Computed values

Formula & Method & Remark & Bond dissociation enthalpy at 298 K [kJ/mol] \\
\hline
gas-phase reaction AlMe2(OAc) → AlMe2 + OAc & CCSD(T)//PBE0-D3(BJ) & not checked against measurements; the program warned about an electronic state & 592.2 \\